First-principles data

Q: What does r2SCAN give for a Nb2AlC/4H-SiC (0001) Schottky junction?
A: The interface energy per unit area is 0.51 J/m².

Task: estimate the r2SCAN result for a-SiO2/largely crystalline HfO2 with a layer of (Be,Ho)O_x, Be:Ho = 50:50, at 10.9×10¹⁴ cations/cm² (remark: a learned potential made the glass; this method failed its lab check).
Answer: threshold voltage shift ΔV_th -0.375 V, thickness increase 2.695 angstrom and formation energy per cation from the crystalline oxide 0.205 eV